Simulation summary

According to MACE-MPA-0 (machine-learned potential), a substitutional Be impurity at the Al site (Be_Al) in cubic MnAl (Pm-3m) (1 in 16) has a substitution energy of 0.63 eV.

At the LDA level, a substitutional In impurity at the Ge site (In_Ge) in tetragonal GeS2 (I-42d) (1 in 16) (remark: doubtful: it includes the strain energy of another functional's geometry) shows a substitution energy of 0.87 eV.

At the r²SCAN level, Li substituting for Ta in Ta2GaC MAX phase (P63/mmc) (1 in 16) shows a substitution energy of 1.04 eV.

At the AM05 level, a substitutional Ni impurity at the Rh site (Ni_Rh) in rhombohedral InRhF6 (R-3) (1 in 4) shows a substitution energy of -0.21 eV.

According to PBEsol, a substitutional Co impurity at the Ni site (Co_Ni) (next to 12 Ni) in tetragonal CrNi3 (P4/mmm) (1 in 27) has a substitution energy of 0.25 eV.

At the PET-OMat-S (machine-learned potential) level, a substitutional Cd impurity at the As site (Cd_As) in famatinite-type Cu3AsSe4 (1 in 4) shows a substitution energy of -0.48 eV.

According to LDA, a substitutional Mg impurity at the In site (Mg_In) (next to 2 As and 2 P) in tetragonal In3PAsSb (P-4m2) (1 in 12) has a substitution energy of -0.03 eV.

At the MACE-MPA-0 (machine-learned potential) level, Pb substituting for Sb (next to 1 Co, 1 Rh and 2 Sb) in RhCo3Sb12 (R-3) (1 in 24) shows a substitution energy of 0.76 eV.

At the OFR2 level, a substitutional Pt impurity at the Pd site (Pt_Pd) in orthorhombic Mg2PdO4 (Cmmm) (1 in 4) (remark: doubtful: it includes the strain energy of another functional's geometry) shows a substitution energy of -0.05 eV.

At the PBEsol level, a substitutional Ge impurity at the In site (Ge_In) (9-fold site) in orthorhombic La5In3O (Fmmm) (1 in 12) shows a substitution energy of -0.74 eV.

At the PBEsol level, a substitutional Al impurity at the Ga site (Al_Ga) in hexagonal MgPd2Ga (P63/mmc) (1 in 8) shows a substitution energy of -0.28 eV.

According to OFR2, Pb substituting for Sb in Au3Sb2 (R-3m) (1 in 14) (remark: doubtful: it includes the strain energy of another functional's geometry) has a substitution energy of -0.06 eV.

At the r2SCAN+D3(BJ) level, N substituting for S (site 2 of 6) in NbW3S6Te2 (P3m1) (1 in 18) shows a substitution energy of 1.89 eV.

According to HSE06, a substitutional S impurity at the N site (S_N) (site 3 of 3) in α-P3N5 (C2/c) (1 in 30) (remark: doubtful: two programs disagree under PBEsol) has a substitution energy of 4.41 eV.

At the r²SCAN level, a substitutional Rh impurity at the Ag site (Rh_Ag) in tetragonal AgInS2 (1 in 8) shows a substitution energy of 1.43 eV.

According to r²SCAN, a substitutional Hg impurity at the Zn site (Hg_Zn) in tetragonal Rh3Zn (I4/mmm) (1 in 8) has a substitution energy of 1.54 eV.

At the r2SCAN+SOC level, a substitutional Sn impurity at the Al site (Sn_Al) (next to 6 Rh and 2 Ru) in orthorhombic RuRh5Al6 (Immm) (1 in 12) (remark: doubtful) shows a substitution energy of 2.24 eV.

At the PBEsol level, a substitutional P impurity at the N site (P_N) in cubic antiperovskite PdCu3N (1 in 7) shows a substitution energy of 0.04 eV.

At the TM level, a substitutional B impurity at the C site (B_C) (next to 4 Si) in trigonal Ta2TiSi2C5 (P3m1) (1 in 15) (remark: doubtful: it includes the strain energy of another functional's geometry) shows a substitution energy of 0.80 eV.

At the r²SCAN level, Sr substituting for Ca in CaCuIn2 (Cmcm) (1 in 8) shows a substitution energy of 0.16 eV.

At the PBEsol level, a substitutional Br impurity at the O site (Br_O) (site 2 of 4) in monoclinic RbEuS2O8 (C2/c) (1 in 32) shows a substitution energy of 1.48 eV.

According to r²SCAN, a substitutional Cd impurity at the Co site (Cd_Co) in tetragonal Y2CoNiB2N2 (P-4m2) (1 in 4) has a substitution energy of 2.49 eV.

According to OFR2, Sb substituting for Si (site 1 of 2) in two-layer pseudowollastonite (CaSiO3) (C2/c) (1 in 6) (remark: doubtful: it includes the strain energy of another functional's geometry) has a substitution energy of 6.14 eV.

According to PBEsol, a substitutional As impurity at the P site (As_P) (site 1 of 2) in monoclinic Y5HfP6 (C2/m) (1 in 18) has a substitution energy of 0.29 eV.